First-principles data

Task: estimate the DFT-PBEsol result for orthorhombic Cd2OSe (No. 43) (remark: doubtful: it relaxed to a cell whose proportions differ from the given one's by over 8%).
Answer: ΔEf -0.8 eV per atom

Q: What does DFT-HSE06 give for monoclinic Ba2SiSe5 (No. 8)?
A: The ΔEf is -1.4 eV per atom.

Task: estimate the PET-MAD-S 1.6 (machine-learned potential) result for InAlB2N4 (Pm).
Answer: ΔEf -0.7 eV per atom

Task: estimate the PET-OMat-S+D3(BJ) (machine-learned potential) result for Hf2Cl4I3Br (P1).
Answer: ΔEf -1.7 eV per atom